When tetragonal MgHf2Au2 (P4/mbm) is calculated with r²SCAN, the mean Mg Bader volume is 7.3 Å³, the mean Hf Bader volume is 16.2 Å³ and the mean Au Bader volume is 30.3 Å³. When tetragonal KNiPS4 (P4_2/mnm) is calculated with r²SCAN+rVV10, the mean K Bader volume is 21.7 Å³, the mean Ni Bader volume is 15.9 Å³, the mean P Bader volume is 10.4 Å³ and the mean S Bader volume is 31.9 Å³. When rhombohedral CmAt3 (R-3) is calculated with r²SCAN+rVV10, the average Bader volume of Cm is 22.4 Å³ and the mean At Bader volume is 54.3 Å³. When Tl2InCrCl6 (R-3) is calculated with r²SCAN+U+rVV10, the mean Tl Bader volume is 32.3 Å³, the mean In Bader volume is 27.1 Å³, the mean Cr Bader volume is 9.2 Å³ and the mean Cl Bader volume is 28.7 Å³. We ran r²SCAN on Sc4CoPt3 (I4/mmm) and found that its mean Sc Bader volume is 10.2 Å³, its mean Co Bader volume is 18.3 Å³ and its mean Pt Bader volume is 26.5 Å³. We ran r²SCAN on rhombohedral Sc2Zn15Al2 (R-3m) and found that its mean Sc Bader volume is 12.9 Å³, its mean Zn Bader volume is 15.5 Å³ and its mean Al Bader volume is 14.4 Å³. We ran r²SCAN on orthorhombic Sc5Rh6Sn (Immm) and found that its mean Sc Bader volume is 10.0 Å³, its mean Rh Bader volume is 21.7 Å³ and its mean Sn Bader volume is 17.7 Å³. When orthorhombic Mn3Fe2SiC (Cmcm) is calculated with r²SCAN, the mean Mn Bader volume is 11.4 Å³, the mean Fe Bader volume is 10.3 Å³, the mean Si Bader volume is 13.8 Å³ and the mean C Bader volume is 9.4 Å³. We ran r²SCAN on orthorhombic Y3Pd4As4 (Immm) and found that its mean Y Bader volume is 15.1 Å³, its mean Pd Bader volume is 18.5 Å³ and its mean As Bader volume is 21.8 Å³. We ran r²SCAN on tetragonal La12ZrIn3 (P4/mmm) and found that its mean La Bader volume is 30.4 Å³, its mean Zr Bader volume is 37.5 Å³ and its mean In Bader volume is 40.9 Å³. We ran r²SCAN on cubic NbFe4Ni (F-43m) and found that its mean Nb Bader volume is 14.0 Å³, its mean Fe Bader volume is 12.1 Å³ and its mean Ni Bader volume is 13.4 Å³. We ran r²SCAN on Nb2Pd2Pt (Immm) and found that its mean Nb Bader volume is 13.3 Å³, its mean Pd Bader volume is 16.3 Å³ and its mean Pt Bader volume is 19.9 Å³. When orthorhombic AlS (Pnnm) is calculated with r²SCAN, the mean Al Bader volume is 8.7 Å³ and the mean S Bader volume is 34.0 Å³. We ran r²SCAN+rVV10 on monoclinic CsTl3In2I6 (C2/m) and found that its mean Cs Bader volume is 39.2 Å³, its mean Tl Bader volume is 34.5 Å³, its mean In Bader volume is 33.6 Å³ and its mean I Bader volume is 52.4 Å³. We ran r²SCAN+rVV10 on monoclinic UAsSe4 (P2/m) and found that its mean U Bader volume is 19.7 Å³, its mean As Bader volume is 17.7 Å³ and its mean Se Bader volume is 31.9 Å³. When orthorhombic LaRhAl (Pnma) is calculated with r²SCAN, the mean La Bader volume is 21.7 Å³, the mean Rh Bader volume is 28.3 Å³ and the mean Al Bader volume is 12.9 Å³. We ran r²SCAN on monoclinic Y3Ag2In4 (C2/m) and found that its mean Y Bader volume is 17.8 Å³, its mean Ag Bader volume is 26.2 Å³ and its mean In Bader volume is 28.0 Å³. When Na2CdSiS4 (I-4) is calculated with r²SCAN, the mean Na Bader volume is 10.6 Å³, the mean Cd Bader volume is 20.6 Å³, the mean Si Bader volume is 5.8 Å³ and the mean S Bader volume is 36.3 Å³. We ran r²SCAN on orthorhombic TiO2 (Pnma) and found that its mean Ti Bader volume is 7.8 Å³ and its mean O Bader volume is 17.5 Å³. We ran r²SCAN on Y2NiAl2 (Immm) and found that its mean Y Bader volume is 17.8 Å³, its mean Ni Bader volume is 28.2 Å³ and its mean Al Bader volume is 20.3 Å³. When orthorhombic Sc3CoCu2 (Cmmm) is calculated with r²SCAN, the mean Sc Bader volume is 11.3 Å³, the mean Co Bader volume is 21.6 Å³ and the mean Cu Bader volume is 21.8 Å³. When hexagonal FeCo5Ge3 (P6_3/mcm) is calculated with r²SCAN, the mean Fe Bader volume is 10.4 Å³, the mean Co Bader volume is 11.0 Å³ and the mean Ge Bader volume is 13.2 Å³. We ran r²SCAN on Sr4Pd2Au (Cm) and found that its mean Sr Bader volume is 24.8 Å³, its mean Pd Bader volume is 40.2 Å³ and its mean Au Bader volume is 43.7 Å³. When tetragonal WPd3Pt12 (P4/mmm) is calculated with r²SCAN, the mean W Bader volume is 12.2 Å³, the mean Pd Bader volume is 13.7 Å³ and the mean Pt Bader volume is 15.8 Å³.